Computed values

* Ca + V system (two neutral atoms in free space), zero of energy at infinitely separated atoms, lowest electronic state obtained: scalar-relativistic LDA (remark: not checked against measurements) interatomic potential at 1.1 Å 44.93 eV, interatomic potential at 1.2 Å 28.48 eV, interatomic potential at 1.3 Å 17.67 eV, interatomic potential at 1.4 Å 10.63 eV, interatomic potential at 1.5 Å 6.156 eV, interatomic potential at 1.6 Å 3.371 eV
* substitutional P on Al sites at the Σ5 (210)[001] STGB in L1₂ Al3Sc, 0.89 at/nm² of solute: r2SCAN (remark: not checked against measurements) ΔE_seg, most stable site, referenced to the like site in bulk Al3Sc (negative for binding) -0.97 eV
* Sr3Ti2O7 (Ruddlesden-Popper), I4/mmm, zero stress, ideal RP cell axes, a ≤ b: PBEsol on r2SCAN+rVV10 geometries (remark: not checked against measurements) mean Born dynamical charge of oxygen in the a direction -3.07 e, average Z*_bb(O) -3.07 e, average Born effective charge of O along the c axis -2.82 e
* reaction Rh(CH2CHCHCH2)(Cp)* → Rh(cyclo[CCHCHCHCH])(CH2CHCHCH2)* + H* on Rh(111): RPBE//rev-vdW-DF2 reaction barrier measured from the adsorbed reactant 0.69 eV, apparent activation energy relative to the gas-phase reactant 0.12 eV
* gaseous Zn(OMe), name: methoxozinc: PBE0-D3(BJ)//ωB97X-D3(BJ) (remark: not checked against measurements; the ion is at best metastable) adiabatic ionisation potential (AIP) 8.42 eV
* the gas-phase silylation ZrCl4 + SiH4 → Zr(SiH3)Cl3 + HCl: PW6B95-D3(BJ)//ωB97X-D3(BJ) (remark: not checked against measurements; the saddle lies below the separated products) activation enthalpy ΔH‡ at 298 K for the singlet pathway from isolated reactants 189.9 kJ/mol
* NiCp2 adsorbed on hydroxylated α-Al2O3(0001), with 15.3 bridging OH per nm², coverage 0.73 per nm², intact: HSE06-D3//r2SCAN+rVV10 (remark: not checked against measurements) E_slab+ads − E_slab − E_ads,free -0.83 eV
* atom of carbon in place of silicon at the coincidence boundary between (0001)-oriented ruthenium and the Si-terminated (111) face of CoSi2, Γ = 1/0.86 atoms/nm², 7:13 interface supercell, twisted by 5.2°, Ru lattice strained 2% and 2%: PBEsol (remark: the same calculation in r2SCAN missed its lab check; an idealized interface, with no sites tried inside the Ru; the conductor would break within itself first) Rice-Wang strengthening energy per solute atom (positive = strengthening, negative = embrittling), solute remaining on the CoSi2 surface 0.45 eV
* C (Fd-3m), O on C's site, charge -2: r2SCAN on-site spring constant k_min of oxygen in the most compliant direction 10.7 eV/Å², on-site IFC of O (intermediate axis) 29.0 eV/Å², on-site spring constant k_max of oxygen in the direction of greatest stiffness 53.5 eV/Å²
* gaseous Co(NO), name: nitrosylcobalt: binary-encounter-Bethe (BEB) theory on Hartree-Fock orbitals with an ωB97M-V threshold (remark: not checked against measurements; its ionization threshold is unsure; Hartree-Fock's electronic state may differ from DFT's; a ground state's spin is unsure; spin-contaminated; lacks the spin-orbit correction) k_ion (Maxwellian electrons, k_BT = 2 eV) 3.8e-16 m³/s, k_ion (Maxwellian electrons, k_BT = 3 eV) 2.2e-15 m³/s, k_ion (Maxwellian electrons, k_BT = 5 eV) 1e-14 m³/s, k_ion (Maxwellian electrons, k_BT = 10 eV) 4.5e-14 m³/s
* Br-covered Cu(100) at a coverage of 7.9 Br atoms/nm², starting from the clean surface, reaction HBr(g) → Br(surface) + 1/2 H2(g), 1.01 nm² surface cell: RPBE//r2SCAN+rVV10 (remark: r2SCAN+rVV10 missed its lab check) cumulative average reaction energy up to this coverage, starting from zero -0.79 eV
* O in an interstitial site of the Σ3 (112)[1-10] symmetrical tilt boundary in CsCl-structured NiAl, one solute per 0.80 nm² of boundary area: PBEsol (remark: not checked against measurements) ΔE_seg for the preferred segregation site, vs an interstitial site in bulk NiAl (<0 = bound) -0.95 eV
* RuAl (#221), freestanding (111) thin film (t = 0.43 nm), atomic layers: 5, termination: Al on both faces: r2SCAN (remark: not checked against measurements; magnetic here, unlike the bulk, perhaps spuriously) energy ΔE above the bulk crystal at T = 0 K with Al metal as the reservoir for atoms in excess of stoichiometry 0.790 eV per atom, E_excess/A_nominal at 0 K (surplus atoms vs. metallic Al) 2.05 J/m²
* B3 (zinc blende) Al0.75Sc0.25N substitutionally doped with 4.17 cation% Be and 4.17 anion% O, zero external stress, random alloy modelled by one Al34Sc12Be2N46O2 SQS: HSE06 on r2SCAN+rVV10 geometries (remark: not checked against measurements) valence band offset relative to the wurtzite phase (anion-aligned) -0.16 eV, ΔE_c relative to wurtzite (anion-aligned) -0.85 eV
* gas-phase dissociation GaCl2(NEtMe) → GaCl(NEtMe) + Cl: ωB97M-V//ωB97X-D3(BJ) (remark: not checked against measurements) bond dissociation energy D_0 4.35 eV
* single Hf_Si defect 2.7 Å beneath the Si-terminated IrSi(011) surface, lattice parameters b < a < c: r2SCAN+rVV10 on rescaled rev-vdW-DF2 geometries (remark: the same calculation in rev-vdW-DF2 missed its lab check on pure metals; a whole plane shifted sideways, so it may depend on the slab's size; reference state: a whole plane shifted sideways, so it may depend on the slab's size) segregation energy E_seg with respect to the same type of site at a depth of 4.5 Å (negative if this site is favoured) -0.57 eV